Simulation summary

DFT (PBEsol) predicts that tetragonal MgCN2 in I-42d, tetragonal has a crystallographic density Dx of 1.933 g/cm^3, an average nearest-neighbor distance ⟨dNN⟩ of 1.433 angstrom, an a-axis lattice constant of 8.888 angstrom, a lattice constant c of 5.598 angstrom and an average distance from the Mg site to its 4 nearest neighbors of 2.058 angstrom. DFT (r2SCAN) gives Mg4NiPdGe2 in P-6m2 a crystallographic density Dx of 4.973 g/cm^3, an average nearest-neighbor distance ⟨dNN⟩ of 2.632 angstrom, an a-axis lattice constant of 4.287 angstrom, a lattice constant c of 8.549 angstrom and an average distance from the Ni site to its 11 nearest neighbors of 2.733 angstrom. DFT (PBEsol) predicts that monoclinic Sn2Hg3Se2Te3 in C2/m, monoclinic has a crystallographic density Dx of 8.604 g/cm^3, an average nearest-neighbor distance ⟨dNN⟩ of 2.880 angstrom, an a-axis lattice constant of 14.02 angstrom, a b lattice parameter of 4.263 angstrom, a lattice constant c of 10.33 angstrom and a lattice angle β of the conventional cell of 120.4 degrees. DFT (r2SCAN) gives triclinic ordered ScTe0.5Se0.5 in P1, triclinic a crystallographic density Dx of 5.328 g/cm^3, an average nearest-neighbor distance ⟨dNN⟩ of 2.759 angstrom, an a-axis lattice constant of 7.804 angstrom, a b lattice parameter of 7.839 angstrom and a lattice constant c of 8.279 angstrom. DFT (r2SCAN) gives orthorhombic SnHgAg2S2Se2 in Amm2, orthorhombic a crystallographic density Dx of 5.968 g/cm^3, an average nearest-neighbor distance ⟨dNN⟩ of 2.512 angstrom, an a-axis lattice constant of 8.348 angstrom, a b lattice parameter of 8.323 angstrom and a lattice constant c of 12.13 angstrom. hybrid DFT (HSE06) predicts that orthorhombic ordered Mg0.5Zn0.25Hg0.25Te in Aem2, orthorhombic has a crystallographic density Dx of 5.214 g/cm^3, an average nearest-neighbor distance ⟨dNN⟩ of 2.734 angstrom, an a-axis lattice constant of 9.057 angstrom, a b lattice parameter of 9.027 angstrom and a lattice constant c of 12.85 angstrom. DFT (r2SCAN) gives BaBi2N2 in I4/mmm a crystallographic density Dx of 8.610 g/cm^3, an average nearest-neighbor distance ⟨dNN⟩ of 2.637 angstrom, an a-axis lattice constant of 4.663 angstrom, a lattice constant c of 10.35 angstrom and an average distance from the Bi site to its 4 nearest neighbors of 2.456 angstrom. r²SCAN+rVV10 gives AuTlCl4 in C2/m a crystallographic density Dx of 5.270 g/cm^3, an average nearest-neighbor distance ⟨dNN⟩ of 2.460 angstrom, an a-axis lattice constant of 7.557 angstrom, a b lattice parameter of 12.09 angstrom, a lattice constant c of 3.991 angstrom and a lattice angle β of the conventional cell of 110.1 degrees. DFT (PBEsol) predicts that orthorhombic NiPt6CoMn in Fmm2, orthorhombic has a crystallographic density Dx of 17.97 g/cm^3, an average nearest-neighbor distance ⟨dNN⟩ of 2.596 angstrom, an a-axis lattice constant of 3.837 angstrom, a b lattice parameter of 11.25 angstrom, a lattice constant c of 11.50 angstrom and an average distance from the Co site to its 12 nearest neighbors of 2.642 angstrom. DFT (r2SCAN) gives tetragonal Mg2GePbP4 in I-4, tetragonal a crystallographic density Dx of 3.891 g/cm^3, an average nearest-neighbor distance ⟨dNN⟩ of 2.421 angstrom, an a-axis lattice constant of 5.846 angstrom, a lattice constant c of 11.30 angstrom and an average distance from the Mg site to its 4 nearest neighbors of 2.543 angstrom. DFT (r2SCAN) predicts that orthorhombic HfTeF2 in Pmmn, orthorhombic has a crystallographic density Dx of 9.358 g/cm^3, an average nearest-neighbor distance ⟨dNN⟩ of 2.474 angstrom, an a-axis lattice constant of 3.833 angstrom, a b lattice parameter of 5.258 angstrom, a lattice constant c of 6.059 angstrom and an average distance from the Hf site to its 6 nearest neighbors of 2.311 angstrom. DFT (r2SCAN) predicts that cubic PbHf3 in Pm-3n, cubic has a crystallographic density Dx of 13.97 g/cm^3, an average nearest-neighbor distance ⟨dNN⟩ of 2.888 angstrom, an a-axis lattice constant of 5.610 angstrom and an average distance from the Pb site to its 12 nearest neighbors of 3.136 angstrom.